crystal, space group, system, functional, remark, result, experiment
BaBi2O6, P-31m, "(11-20) surface, 8.4 Å film", N12-SX, -, calculated band gap 2.72 eV, bulk BaBi2O6 (P-31m): optical gap 2.6 eV (diffuse reflectance)
Ru2RhAl3, P-3m1, "neutral Ru vacancy, 36-atom cell, from the pure elements", DFT (PBEsol), -, formation energy 1.43 eV, -
Al2Au8Mg, "C2/m, #12", "(1 1 0) surface plane, 7.7 Å thin film", DFT (PBEsol), -, mean distance to the nearest neighbour 2.582 Å; distance between the film's outermost nuclei 6.968 Å; shortest distance between two atoms 2.519 Å, -
PdCo, -, "thin film exposing the (10-10) face, approximately 9 Å thick, {211} in cubic notation, with platinum replacing the outermost palladium", TM, -, magnetic moment 1.07 μB/atom, -
In4Au2Mg3, "C2/m, #12", -, MS1, -, calculated band gap 0.00 eV, -
NiCuPd8Fe, "Cm, #8", -, HSE12s, "doubtful: the cells may be in different spin or electronic states, so their differences needn't come from the stated change", density of states within about 0.4 eV of the Fermi level 0.353 states/eV per atom; spin polarisation near the Fermi level -46.78 %; largest spin moment on one atom 3.732 μB, -
VSrO3, "P2_1/m, #11", "(0 1 0) surface plane, 5.9 Å thin film", DFT (PBEsol), -, surface energy 0.69 J/m2, -
Al5Mn, "P2_1/m, #11", -, DFT (r2SCAN), -, density of states within about 0.4 eV of the Fermi level 0.497 states/eV per atom, -
SnGa5Sr3Ba2, "P-6m2, #187", "neutral Ba_i, 33-atom supercell, elemental reference states", hybrid DFT (HSE06), doubtful: it includes the strain energy of another functional's geometry, formation energy 3.95 eV, -
Al5Mn2V, "I4/mmm, #139", "(1 0 0) surface plane, 7.6 Å thin film", DFT (r2SCAN), doubtful: it includes the strain energy of another functional's geometry, surface energy 1.75 J/m2, -
Bi3Te2S, P-3m1, "Li substituting for Bi (next to 6 Te), 1 in 18", rVV10, doubtful, substitution energy -0.68 eV, -
Sc2Se, -, "thin film exposing the (100) face, thickness: approx. 7 Å", DFT (r2SCAN), -, density of states within about 0.2 eV of the Fermi level 0.927 states/eV per atom, -
Co2ThP2, "P4/nmm, #129", "Sb_P (4-fold site), site fraction 1/12", DFT (r2SCAN), -, lattice constant a 4.064 Å; lattice constant c 9.110 Å; mean distance from the doped site to its 4 nearest neighbours 2.413 Å; change in volume per atom 2.534 %, -
SnGe7, "Imm2, #44", "neutral V_Sn, 32 atoms per supercell", DFT (r2SCAN), -, density of states within about 0.4 eV of the Fermi level 0.159 states/eV per atom, -
MgPt4Zn2Ge, P4/mmm, -, SCAN, -, density of states within about 0.4 eV of the Fermi level 0.254 states/eV per atom, -
TiHfSc14, "Amm2, #38", "neutral V_Sc (site 1 of 7), 32 atoms per supercell", BEEF-vdW, -, density of states within about 0.4 eV of the Fermi level 1.651 states/eV per atom, -
Fe5Al3B2, P4/mbm, -, DFT (PBEsol), -, density of states within about 0.4 eV of the Fermi level 0.920 states/eV per atom; spin polarisation near the Fermi level -55.25 %; largest spin moment on one atom 0.792 μB, -
WVGe4, "P4/mmm, #123", "(1 1 0) surface plane, 4.6 Å thin film", DFT (r2SCAN), -, work function 4.54 eV, -
Al3CuNi, "R3m, #160", "(11-20) surface plane, 5.5 Å thin film", hybrid DFT (HSE06), -, work function 4.34 eV, -
Sn4PtS8Se2, Cm, -, r²SCAN+D3(BJ)-ATM, -, calculated smallest direct gap 1.500 eV, -
AlRuZr, "P-62m, #189", "(10-10) surface plane, 8.4 Å thin film", PET-OMat-S (machine-learned potential), -, surface energy 1.64 J/m2, -
Ti5Se4, "I4/m, #87", "Fe_Ti (12-fold site), site fraction 1/15", hybrid DFT (HSE06), -, largest spin moment on one atom 3.112 μB, -
Cu5Ag, "Cmmm, #65", -, DFT (PBEsol), -, elastic Debye temperature 332.4 K, -
Ga2BP3, "P3m1, #156", "neutral V_P (next to 3 B and 1 Ga), 24-atom supercell, elemental reference states", hybrid DFT (HSE06), doubtful: it includes the strain energy of another functional's geometry, formation energy 2.46 eV, -
Zn2Au5, "C2/c, #15", "(1 1 0) surface plane, 9.1 Å thin film", DFT (PBEsol), -, density of states within about 0.2 eV of the Fermi level 0.321 states/eV per atom, -
GeAsSe, "C2/m, #12", "freestanding sheet, 2-layer", rVV10, -, cleavage energy 0.46 J/m2, -
wurtzite gallium arsenide, -, "Pt_Ga, 6.25% Pt-doped", DFT (r2SCAN), -, calculated widest gap near the Fermi level 0.296 eV; calculated gap between filled and empty levels 0.000 eV, undoped GaAs (phase not stated): band gap 1.43 eV (near room temperature)
palladium ditelluride, "Pa-3, #205", "S_Te, site fraction 1/16", PET-OMAD-S (machine-learned potential), -, substitution energy 0.32 eV, -
SnGaMg14, "Amm2, #38", "neutral V_Mg (site 7 of 7), 32-atom supercell, elemental reference states", DFT (LDA), doubtful: it includes the strain energy of another functional's geometry, formation energy 0.69 eV, -
Mg4Zn3O7, I4/mmm, -, SevenNet-0+D3(BJ) (machine-learned potential), -, elastic constant C44 90.01 GPa; Poisson's ratio (Hill average) 0.285, -
Ti2NbRh3, P4/mmm, -, optB88-vdW, -, density of states within about 0.2 eV of the Fermi level 0.978 states/eV per atom, -
Ga2Al3PAs4, R3m, "Zn substituting for Al (site 2 of 3), 1 in 21", r²SCAN+SOC, doubtful: it includes the strain energy of another functional's geometry, substitution energy 1.41 eV, -